Calculated properties

| compound | space group | functional | remark | result |
|---|---|---|---|---|
| Sr3Pd4Ga2 | #12 | r2SCAN | - | Sr 4d PDOS at EF (states/eV/Sr atom) 0.37; Pd 4d PDOS at EF (states/eV/Pd atom) 0.20; Ga 4s PDOS at EF (states/eV/Ga atom) 0.067; Ga 4p PDOS at EF (states/eV/Ga atom) 0.71 |
| Ca2Rh4AgSb3 | #115 | r2SCAN | - | ωp 3.58 eV; rms electron group velocity at EF 4.19 ×10⁵ m/s; ρλ 17.6 ×10⁻¹⁶ Ω m²; smallest intraband plasma frequency 3.40 eV; ħω_p (max) 3.67 eV; resistivity scaling figure of merit ρλ for the best axis 16.2 ×10⁻¹⁶ Ω m² |
| C14H17N3O5 | #2 | r2SCAN+rVV10 | - | nitrogen 2p occupation number per atom 3.8; occupied N 2p band center relative to the valence band maximum -5.19 eV |
| KAlSiS4 | #82 | r2SCAN+rVV10 | - | potassium 3p occupation number per atom 6.0; occupied K 3p band center relative to the valence band maximum -11.69 eV; aluminum 3p occupation number per atom 1.6; silicon 3p occupation number per atom 2.2; sulfur 3p occupation number per atom 4.8; occupied S 3p band center relative to the valence band maximum -1.58 eV |
| Li3VSe2S2 | #35 | r2SCAN+rVV10 | - | principal EFG component Vzz at the V site 0.55 ×10²¹ V/m²; V-site field-gradient asymmetry parameter 0.89; abs(CQ) for V 0.692 MHz; V NQR frequency ν_NQR (highest line) 0.136 MHz; principal EFG component Vzz at the Se site 4.05 ×10²¹ V/m²; Se-site field-gradient asymmetry parameter 0.04 |
| Li2UBr6 | P-31c | HSE06 | - | calculated band gap 3.0 eV |
| CsUTaS6 | #149 | r2SCAN+rVV10 | - | abs(CQ) for S 4.37 MHz; S NQR frequency ν_NQR (highest line) 2.28 MHz |
| Sc3Ag | #74 | r2SCAN | - | density of states at the Fermi energy 0.35 per eV per atom |
| FeRh3 | #139 | r2SCAN | - | ωp 3.78 eV; rms electron group velocity at EF 2.99 ×10⁵ m/s; ρλ 11.6 ×10⁻¹⁶ Ω m²; smallest intraband plasma frequency 2.50 eV; ħω_p (max) 4.28 eV; resistivity scaling figure of merit ρλ for the best axis 9.35 ×10⁻¹⁶ Ω m² |
| Pd3Zn3Al | #166 | r2SCAN | - | formation enthalpy -0.5 eV per atom |
| ScAg8In2 | C2/m | r2SCAN | - | abs(CQ) for In 43.8 MHz; In NQR frequency ν_NQR (highest line) 6.75 MHz |
| Ho3(SeO3)4F | #186 | r2SCAN | - | nearest-neighbour bond length d(Se–O) 1.69 angstrom; nearest-neighbour bond length d(Ho–O) 2.30 angstrom; nearest-neighbour bond length d(Ho–F) 2.32 angstrom |
| Zr6BI12 | #148 | r2SCAN+rVV10 | - | ⟨q_Bader⟩(Zr) 1.60 e; ⟨q_Bader⟩(B) -2.42 e; ⟨q_Bader⟩(I) -0.60 e |
| KIn2F8 | #12 | r2SCAN | - | energy separation to the next valence band of the same spin 0.03 eV; magnitude of the VBM offset between spin channels 0.02 eV |
| BaCu2Se2 | #70 | r2SCAN | - | elastic stiffness C44 19.5 GPa; elastic stiffness C55 10.7 GPa; elastic stiffness C66 38.2 GPa |
| VPt2Zn | #123 | r2SCAN | - | ratio of absorption cross-section to particle volume for a small sphere suspended in water at wavelengths of 400 to 700 nm 11 μm²/μm³; ratio of absorption cross-section to particle volume for a small sphere suspended in water at wavelengths of 700 to 1350 nm 4.0 μm²/μm³ |
| Ni2V4O9 | #9 | r2SCAN+U | - | convex hull distance ΔE_hull 29 meV per atom; D_calc 5.22 g/cc |
| CsNO2 | #152 | r2SCAN | - | Pugh's ratio B/G 2.38; speed of longitudinal sound waves 2.78 km/s; speed of sound (transverse waves) 1.44 km/s; vm 1.62 km/s; θD 177 K; minimum phonon thermal conductivity 0.43 W/mK |
| CaEuAl3O7 | #4 | r2SCAN shifted to the HSE06 gap | - | direct absorption onset at α = 1 μm⁻¹ 3.24 eV; calculated onset–gap separation (E_onset − E_gap) 0.02 eV; direct absorption onset at α = 10 μm⁻¹ 3.33 eV; 589 nm absorption coefficient due to k-conserving transitions 0.00 per μm; ideal PCE at 0.5 μm absorber thickness (direct transitions only) 2.6 % |
| Cs3La2NpSe6 | #12 | r2SCAN+rVV10 | - | b-axis hole mass mh,b 5.8 m0; hole band mass in a direction inclined at 8° to [100] 13 m0 |
| Rb3YBi2S6 | #12 | r2SCAN+rVV10 | - | ⟨V_Bader⟩(Rb) 27.4 Å3; ⟨V_Bader⟩(Y) 14.8 Å3; ⟨V_Bader⟩(Bi) 22.2 Å3; ⟨V_Bader⟩(S) 32.2 Å3 |
| Zr5NbRu6 | #71 | r2SCAN | - | wavelength at the reflectance minimum 530 nm; reflectivity at the dip 51 % |
| Na4NpSb3Te8 | R-3m | r2SCAN+rVV10 | - | ⟨V_Bader⟩(Na) 10.2 Å3; ⟨V_Bader⟩(Np) 23.6 Å3; ⟨V_Bader⟩(Sb) 25.2 Å3; ⟨V_Bader⟩(Te) 45.6 Å3 |
| AgBi(CO3)2 | #15 | r2SCAN | - | mean atomic volume 13 A^3/atom |
| Ca2Ni3RuSi4 | #115 | r2SCAN | - | B0 126 GPa |
| BiCuHfS4 | #74 | r2SCAN | - | elastic stiffness C11 126 GPa; elastic stiffness C12 40.1 GPa; elastic stiffness C13 47.5 GPa; elastic stiffness C22 98.7 GPa; elastic stiffness C23 55.2 GPa; elastic stiffness C33 120 GPa |
| CaScSb | #139 | r2SCAN+rVV10 | - | unsigned on-site spin magnetic moment (Sc, w/ SOC) 0.49 μ_B; total ms (with SOC) 0.73 μB per formula unit |
| Mg4PtAu3 | #123 | r2SCAN | metallic, and in good metals electrons carry most of the heat | Pugh's ratio B/G 3.23; speed of longitudinal sound waves 3.63 km/s; speed of sound (transverse waves) 1.70 km/s; vm 1.91 km/s; θD 221 K; minimum phonon thermal conductivity 0.59 W/mK |
| Ca2CdSnBr8 | #10 | r2SCAN+rVV10 | - | hole effective mass at 8° from [10−1] 0.60 m0; b-axis hole mass mh,b 0.90 m0; hole effective mass at 11° from [101] 4.0 m0 |
| Y2Ta2GeSi | #99 | r2SCAN | - | density of states at the Fermi energy 0.31 per eV per atom |
| Ba4AsS2Br | #10 | r2SCAN+rVV10 | - | me* 0.43 m0 |
| ScNi2Au | P4/mmm | r2SCAN | - | reflectance at 450 nm 59 %; reflectance at 550 nm 60 %; reflectance at 633 nm 65 %; reflectance at 650 nm 67 % |